Relaxed structures from a DFT study of Hf on W's site at the 1/2⟨111⟩ edge dislocation in W (Im-3m)

They can include metastable forms and reference structures, such as a clean host or a free molecule. Learned potentials proposed many of the starting structures, and made any amorphous part.

The defect in the dipole's cell (HfW608), relaxed in PBEsol with the first 430 atoms held:
609
Lattice="39.8148 0 0 0.4843 31.2347 -2.5757 0 0 7.7272" pbc="T T T"
W 19.298 15.622 -1.289
W 0.711 15.689 -1.291
W 3.355 15.82 -1.294
W 16.659 15.759 -1.286
W 6.01 15.929 -1.294
W 14.012 15.882 -1.284
W 8.679 15.984 -1.291
W 11.351 15.967 -1.287
W 0.592 20.234 -1.29
W 3.272 20.339 -1.292
W 16.762 20.297 -1.286
W 5.967 20.417 -1.292
W 11.377 20.444 -1.288
W 14.076 20.389 -1.286
W 8.672 20.455 -1.29
W 0.388 24.712 -1.285
W 3.152 24.807 -1.289
W 16.925 24.777 -1.291
W 5.909 24.88 -1.291
W 8.663 24.918 -1.29
W 11.415 24.911 -1.289
W 14.168 24.861 -1.289
W 40.011 29.091 -1.287
W 3.028 29.21 -1.289
W 17.08 29.177 -1.29
W 5.849 29.31 -1.29
W 14.257 29.289 -1.29
W 8.653 29.368 -1.291
W 11.45 29.361 -1.29
W 5.374 9.097 -0.057
W 7.901 9.272 -0.063
W 0.574 0.068 -0.001
W 17.627 0.074 -0.002
W 3.426 0.197 -0.001
W 14.772 0.211 -0.003
W 6.273 0.311 -0.003
W 11.928 0.324 0
W 9.102 0.365 -0.002
W 26.237 4.12 -0.001
W 29.012 4.095 0
W 31.789 4.123 0.001
W 23.455 4.192 0
W 34.573 4.195 0
W 20.657 4.295 0.002
W 37.372 4.295 -0.003
W 0.37 4.408 -0.006
W 17.84 4.415 0.005
W 3.21 4.536 -0.01
W 14.991 4.553 0.006
W 6.105 4.687 -0.01
W 12.079 4.715 -0.001
W 9.093 4.819 0
W 23.569 8.638 -0.002
W 26.292 8.576 -0.002
W 29.019 8.553 -0.001
W 31.748 8.574 0.001
W 34.474 8.634 0.002
W 20.855 8.729 0.001
W 37.193 8.722 -0.002
W 18.154 8.838 0.008
W 39.901 8.827 -0.008
W 2.76 8.949 -0.023
W 15.489 8.968 0.026
W 10.375 9.293 0.041
W 29.024 13.022 -0.001
W 31.713 13.048 0.002
W 23.664 13.137 -0.005
W 26.338 13.055 -0.004
W 34.39 13.124 0.003
W 37.052 13.234 0.002
W 21.007 13.252 -0.003
W 18.364 13.384 -0.001
W 39.701 13.363 0
W 2.523 13.502 -0.004
W 15.731 13.528 0.002
W 5.157 13.643 -0.005
W 7.801 13.742 -0.004
W 13.098 13.666 0.002
W 10.452 13.753 0
W 18.472 17.949 0.001
W 39.592 17.923 -0.003
W 2.43 18.047 -0.005
W 5.097 18.148 -0.005
W 15.82 18.071 0.002
W 7.779 18.21 -0.003
W 10.468 18.217 0
W 13.151 18.166 0.002
W 39.41 22.452 0.003
W 2.308 22.552 -0.002
W 5.031 22.632 -0.004
W 15.933 22.578 -0.001
W 7.758 22.681 -0.003
W 10.486 22.687 -0.001
W 13.212 22.651 0
W 39.164 26.873 0.003
W 2.158 26.983 0
W 16.072 27.02 -0.002
W 4.952 27.076 -0.002
W 7.733 27.134 -0.003
W 10.508 27.145 -0.002
W 13.285 27.104 -0.001
W 38.972 31.217 -0.001
W 12.895 9.13 0.063
W 7.845 6.914 1.249
W 36.509 2.071 1.286
W 19.623 2.152 1.289
W 39.346 2.193 1.285
W 2.385 2.325 1.284
W 16.77 2.29 1.288
W 13.895 2.44 1.286
W 5.261 2.468 1.286
W 8.141 2.579 1.282
W 11.014 2.568 1.288
W 28.098 6.325 1.287
W 30.85 6.332 1.288
W 22.591 6.436 1.289
W 25.346 6.362 1.287
W 33.605 6.383 1.288
W 19.829 6.534 1.292
W 36.365 6.465 1.286
W 17.058 6.646 1.3
W 39.13 6.564 1.281
W 2.091 6.674 1.271
W 4.908 6.789 1.259
W 14.248 6.765 1.31
W 11.331 6.902 1.325
W 25.418 10.831 1.284
W 28.12 10.79 1.286
W 30.826 10.796 1.288
W 33.528 10.847 1.29
W 22.728 10.913 1.284
W 36.219 10.936 1.29
W 20.054 11.022 1.287
W 38.894 11.047 1.287
W 17.401 11.149 1.293
W 1.731 11.175 1.279
W 4.355 11.326 1.27
W 14.775 11.3 1.302
W 6.958 11.479 1.267
W 9.565 11.543 1.288
W 12.173 11.461 1.306
W 36.124 15.464 1.291
W 20.178 15.576 1.285
W 38.766 15.598 1.287
W 1.592 15.734 1.284
W 17.539 15.714 1.289
W 14.896 15.844 1.292
W 4.239 15.86 1.281
W 12.24 15.945 1.29
W 6.899 15.955 1.283
W 9.57 15.986 1.287
W 1.483 20.271 1.284
W 17.653 20.261 1.288
W 4.169 20.369 1.283
W 6.868 20.435 1.285
W 12.278 20.431 1.289
W 14.973 20.361 1.29
W 9.574 20.457 1.287
W 1.309 24.746 1.289
W 4.072 24.835 1.286
W 15.086 24.836 1.286
W 6.828 24.898 1.285
W 9.58 24.921 1.286
W 12.332 24.899 1.287
W 1.141 29.131 1.288
W 18.025 29.135 1.285
W 3.97 29.246 1.286
W 6.786 29.336 1.285
W 12.383 29.343 1.285
W 15.196 29.255 1.286
W 9.586 29.374 1.285
W 3.644 8.994 2.544
W 6.228 9.16 2.504
W 8.746 9.3 2.54
W 18.579 0.028 2.575
W 1.525 0.112 2.575
W 4.377 0.238 2.574
W 15.724 0.166 2.573
W 7.218 0.338 2.571
W 12.874 0.291 2.574
W 10.042 0.362 2.574
W 27.163 4.106 2.575
W 29.937 4.099 2.576
W 32.716 4.143 2.576
W 24.384 4.164 2.575
W 35.505 4.226 2.575
W 21.591 4.258 2.577
W 38.308 4.331 2.572
W 1.313 4.449 2.568
W 18.781 4.373 2.579
W 15.946 4.505 2.583
W 4.167 4.583 2.566
W 7.089 4.737 2.574
W 13.058 4.661 2.581
W 10.076 4.81 2.566
W 24.476 8.614 2.573
W 27.2 8.563 2.574
W 29.928 8.555 2.576
W 32.656 8.59 2.577
W 21.758 8.696 2.575
W 35.381 8.661 2.577
W 19.052 8.8 2.581
W 38.098 8.755 2.572
W 0.982 8.865 2.564
W 16.375 8.921 2.593
W 13.754 9.07 2.625
W 11.222 9.255 2.642
W 27.232 13.038 2.573
W 29.921 13.024 2.576
W 24.554 13.105 2.571
W 32.607 13.068 2.578
W 21.891 13.211 2.572
W 35.28 13.158 2.579
W 19.244 13.339 2.574
W 37.936 13.276 2.577
W 0.766 13.408 2.574
W 16.608 13.479 2.577
W 3.401 13.55 2.571
W 13.976 13.623 2.578
W 6.037 13.683 2.571
W 11.336 13.732 2.577
W 8.685 13.758 2.573
W 37.831 17.834 2.575
W 19.353 17.905 2.576
W 0.66 17.966 2.572
W 16.705 18.033 2.577
W 3.317 18.084 2.57
W 14.043 18.138 2.578
W 5.99 18.174 2.571
W 8.675 18.219 2.573
W 11.364 18.205 2.576
W 0.498 22.487 2.577
W 16.838 22.548 2.574
W 3.215 22.581 2.572
W 14.12 22.63 2.576
W 5.939 22.653 2.572
W 8.667 22.688 2.573
W 11.395 22.68 2.575
W 40.102 26.911 2.577
W 3.09 27.016 2.574
W 17.005 26.986 2.572
W 5.88 27.1 2.573
W 8.658 27.144 2.573
W 11.433 27.137 2.574
W 14.212 27.08 2.574
W 37.07 31.13 2.574
W 20.015 31.216 2.575
W 3.022 6.712 3.841
W 5.87 6.835 3.829
W 5.223 11.382 3.842
W 7.826 11.514 3.846
W 34.625 1.996 3.863
W 20.57 2.109 3.864
W 37.454 2.111 3.861
W 0.48 2.236 3.86
W 17.724 2.243 3.864
W 3.342 2.372 3.86
W 14.856 2.39 3.862
W 6.223 2.512 3.862
W 11.973 2.532 3.86
W 9.099 2.584 3.859
W 26.263 6.345 3.862
W 29.015 6.322 3.863
W 31.768 6.345 3.864
W 23.51 6.408 3.863
W 34.524 6.407 3.863
W 20.75 6.499 3.866
W 37.286 6.497 3.86
W 0.238 6.599 3.854
W 17.984 6.607 3.872
W 15.193 6.724 3.884
W 8.96 6.919 3.85
W 12.319 6.864 3.899
W 26.318 10.813 3.861
W 29.022 10.786 3.862
W 31.728 10.808 3.864
W 23.624 10.882 3.859
W 34.427 10.874 3.866
W 20.943 10.983 3.861
W 37.113 10.971 3.865
W 18.283 11.105 3.866
W 39.78 11.088 3.86
W 2.609 11.222 3.852
W 15.648 11.246 3.874
W 13.041 11.413 3.883
W 10.437 11.53 3.874
W 21.058 15.53 3.86
W 37.005 15.508 3.865
W 39.646 15.643 3.862
W 18.419 15.668 3.863
W 2.473 15.778 3.858
W 15.778 15.802 3.867
W 5.124 15.897 3.857
W 13.127 15.916 3.867
W 7.788 15.974 3.86
W 10.46 15.981 3.864
W 39.518 20.195 3.863
W 2.377 20.306 3.859
W 15.868 20.331 3.865
W 5.068 20.395 3.859
W 7.77 20.447 3.861
W 13.178 20.412 3.865
W 10.476 20.453 3.863
W 2.231 24.778 3.863
W 16.005 24.808 3.861
W 4.99 24.859 3.861
W 7.746 24.911 3.861
W 10.498 24.919 3.862
W 13.25 24.882 3.862
W 39.063 29.049 3.864
W 2.086 29.171 3.863
W 16.137 29.217 3.861
W 4.91 29.28 3.861
W 13.319 29.319 3.861
W 7.72 29.356 3.861
W 10.518 29.371 3.861
W 16.676 0.12 5.149
W 5.325 0.277 5.149
W 13.822 0.253 5.149
W 8.161 0.356 5.148
W 36.438 4.259 5.149
W 39.246 4.369 5.146
W 2.259 4.491 5.142
W 5.133 4.634 5.141
W 11.078 4.768 5.137
W 25.384 8.593 5.149
W 39.001 8.79 5.146
W 1.873 8.905 5.135
W 4.513 9.043 5.108
W 7.064 9.223 5.073
W 28.128 13.027 5.149
W 25.445 13.078 5.147
W 22.777 13.173 5.147
W 20.125 13.295 5.148
W 1.645 13.455 5.149
W 4.278 13.598 5.146
W 6.918 13.717 5.147
W 38.711 17.879 5.149
W 1.544 18.008 5.147
W 4.206 18.118 5.146
W 6.884 18.195 5.147
W 4.122 22.608 5.147
W 6.848 22.669 5.148
W 6.806 27.119 5.148
W 9.583 27.148 5.149
W 15.141 27.052 5.149
W 39.438 0.025 5.15
W 2.475 0.155 5.151
W 10.984 0.347 5.151
W 25.311 4.14 5.151
W 28.088 4.098 5.151
W 30.863 4.108 5.152
W 22.524 4.224 5.152
W 33.644 4.167 5.151
W 19.72 4.334 5.154
W 16.896 4.459 5.158
W 14.028 4.606 5.156
W 8.095 4.783 5.159
W 28.11 8.556 5.15
W 30.838 8.562 5.152
W 33.565 8.611 5.153
W 22.663 8.666 5.15
W 36.287 8.69 5.151
W 19.952 8.763 5.154
W 17.263 8.878 5.163
W 14.616 9.017 5.187
W 12.057 9.2 5.225
W 9.556 9.3 5.156
W 30.817 13.033 5.152
W 33.499 13.094 5.154
W 36.167 13.195 5.154
W 38.819 13.319 5.152
W 17.486 13.431 5.151
W 14.854 13.577 5.154
W 12.218 13.703 5.154
W 9.568 13.762 5.15
W 17.589 17.992 5.153
W 14.932 18.106 5.154
W 9.572 18.221 5.15
W 12.259 18.189 5.153
W 1.403 22.52 5.151
W 15.027 22.606 5.151
W 9.577 22.69 5.15
W 12.304 22.668 5.151
W 1.223 26.947 5.152
W 4.022 27.047 5.15
W 12.358 27.123 5.15
W 38.021 31.173 5.15
W 35.567 2.032 6.438
W 21.515 2.067 6.44
W 18.675 2.197 6.44
W 38.399 2.151 6.436
W 1.431 2.28 6.436
W 15.814 2.339 6.439
W 4.301 2.42 6.437
W 12.933 2.49 6.436
W 7.182 2.55 6.436
W 10.057 2.582 6.439
W 27.181 6.332 6.438
W 29.933 6.325 6.439
W 24.428 6.383 6.439
W 32.686 6.362 6.44
W 35.444 6.435 6.438
W 21.671 6.467 6.441
W 38.208 6.53 6.435
W 1.163 6.636 6.426
W 18.907 6.569 6.446
W 3.961 6.749 6.413
W 6.849 6.882 6.393
W 27.219 10.799 6.437
W 29.924 10.788 6.439
W 32.629 10.825 6.441
W 21.835 10.947 6.436
W 24.52 10.855 6.435
W 35.324 10.903 6.442
W 38.005 11.008 6.439
W 0.849 11.131 6.433
W 19.167 11.063 6.44
W 16.523 11.196 6.447
W 3.483 11.273 6.424
W 6.089 11.435 6.417
W 8.694 11.537 6.429
W 35.241 15.422 6.443
W 21.938 15.485 6.435
W 37.886 15.553 6.44
W 16.128 6.685 6.456
W 13.293 6.811 6.466
W 10.273 6.922 6.451
W 13.906 11.357 6.457
W 11.304 11.501 6.455
W 27.273 19.711 -1.302
W 29.9 19.689 -1.276
W 32.498 19.82 -1.265
W 24.678 19.877 -1.309
W 22.066 20.044 -1.299
W 35.107 19.975 -1.275
W 37.744 20.112 -1.284
W 19.426 20.181 -1.291
Hf 28.507 24.273 -1.288
W 25.285 24.425 -1.321
W 34.651 24.497 -1.261
W 22.468 24.558 -1.307
W 37.438 24.605 -1.277
W 19.687 24.675 -1.296
W 28.549 28.668 -1.287
W 31.435 28.71 -1.28
W 25.664 28.752 -1.293
W 34.31 28.835 -1.283
W 22.784 28.903 -1.291
W 19.921 29.047 -1.291
W 37.171 28.966 -1.284
W 31.811 24.38 -1.243
W 26.514 22.027 -0.069
W 26.373 17.528 -0.002
W 29.026 17.47 0.001
W 31.68 17.526 0.003
W 34.316 17.649 0.004
W 23.736 17.66 -0.005
W 21.107 17.81 -0.002
W 36.95 17.789 0.001
W 28.996 21.864 0.034
W 23.964 22.219 -0.037
W 34.066 22.206 0.039
W 36.719 22.337 0.014
W 21.327 22.365 -0.014
W 18.642 22.481 -0.005
W 27.519 26.509 0.033
W 30.551 26.475 0.005
W 24.569 26.634 -0.009
W 33.495 26.629 0.016
W 21.701 26.784 -0.009
W 36.347 26.755 0.01
W 18.876 26.911 -0.004
W 27.614 30.893 -0.001
W 30.439 30.891 0.003
W 24.777 30.987 0.001
W 33.278 30.975 0
W 21.921 31.123 0
W 36.125 31.092 -0.001
W 31.495 22.049 0.07
W 26.274 24.378 1.249
W 25.277 1.924 1.288
W 28.078 1.872 1.288
W 30.876 1.891 1.288
W 22.459 2.025 1.288
W 33.686 1.966 1.289
W 25.467 15.321 1.282
W 28.136 15.256 1.286
W 30.81 15.268 1.291
W 33.474 15.347 1.293
W 22.816 15.438 1.282
W 28.151 19.689 1.283
W 30.769 19.723 1.308
W 25.544 19.816 1.267
W 33.364 19.874 1.307
W 22.939 19.992 1.275
W 35.984 20.023 1.298
W 20.309 20.138 1.283
W 38.629 20.154 1.289
W 32.763 24.423 1.324
W 23.399 24.518 1.27
W 35.586 24.531 1.308
W 20.611 24.637 1.276
W 38.36 24.641 1.296
W 17.845 24.745 1.284
W 26.629 28.701 1.285
W 29.515 28.662 1.297
W 32.39 28.747 1.292
W 23.742 28.852 1.285
W 35.268 28.881 1.292
W 20.872 29.001 1.285
W 38.119 29.008 1.29
W 29.8 24.3 1.372
W 27.354 21.964 2.507
W 24.828 22.164 2.527
W 27.256 17.497 2.574
W 29.912 17.477 2.576
W 24.612 17.61 2.57
W 32.56 17.562 2.581
W 35.194 17.697 2.579
W 21.985 17.762 2.573
W 29.831 21.932 2.634
W 32.349 22.102 2.637
W 22.213 22.32 2.557
W 34.947 22.252 2.602
W 19.541 22.444 2.569
W 37.612 22.375 2.586
W 28.543 26.419 2.578
W 31.555 26.532 2.584
W 25.535 26.579 2.571
W 22.651 26.739 2.567
W 34.45 26.672 2.589
W 37.29 26.795 2.583
W 19.814 26.871 2.57
W 28.556 30.878 2.577
W 31.385 30.917 2.577
W 25.722 30.953 2.576
W 34.225 31.011 2.576
W 22.873 31.076 2.576
W 26.405 19.759 3.842
W 23.811 19.938 3.847
W 27.262 24.317 3.784
W 24.342 24.476 3.837
W 26.212 1.9 3.864
W 29.009 1.872 3.864
W 31.81 1.91 3.865
W 23.399 1.989 3.863
W 26.355 15.293 3.859
W 29.027 15.251 3.864
W 31.699 15.288 3.868
W 23.698 15.396 3.857
W 34.358 15.384 3.868
W 29.023 19.682 3.865
W 31.632 19.768 3.886
W 34.235 19.925 3.88
W 21.188 20.092 3.856
W 36.863 20.068 3.87
W 18.54 20.222 3.863
W 30.809 24.346 3.913
W 33.714 24.459 3.89
W 21.535 24.597 3.85
W 36.513 24.568 3.88
W 18.766 24.711 3.857
W 39.283 24.676 3.869
W 27.585 28.676 3.857
W 30.47 28.671 3.871
W 24.706 28.799 3.861
W 33.353 28.791 3.868
W 36.22 28.923 3.868
W 21.825 28.954 3.86
W 18.973 29.091 3.861
W 25.491 17.565 5.147
W 22.86 17.711 5.147
W 28.196 21.87 5.098
W 25.691 22.109 5.091
W 23.1 22.271 5.122
W 20.437 22.406 5.142
W 17.741 22.515 5.148
W 26.534 26.508 5.149
W 29.565 26.491 5.122
W 23.603 26.692 5.14
W 20.756 26.828 5.144
W 17.939 26.949 5.148
W 26.67 30.916 5.15
W 28.141 17.477 5.15
W 30.795 17.498 5.153
W 33.438 17.604 5.156
W 36.072 17.742 5.154
W 20.229 17.858 5.151
W 30.67 21.986 5.222
W 33.208 22.156 5.2
W 35.831 22.296 5.171
W 38.51 22.413 5.158
W 32.526 26.577 5.166
W 35.402 26.714 5.164
W 38.23 26.834 5.157
W 29.498 30.881 5.154
W 32.328 30.94 5.153
W 23.824 31.031 5.152
W 35.175 31.052 5.151
W 20.969 31.169 5.152
W 27.146 1.883 6.44
W 29.942 1.878 6.44
W 32.749 1.937 6.441
W 24.34 1.953 6.439
W 27.244 15.27 6.436
W 29.919 15.255 6.441
W 32.587 15.315 6.444
W 24.582 15.357 6.433
